Simulation summary

Tl3Tb2DyTe6 (space group C2/m) by r2SCAN+rVV10 → electron mass (along a) 0.39 m_e, electron mass (along b) 0.39 m_e, electron mass (normal to the ab plane) 5.1 m_e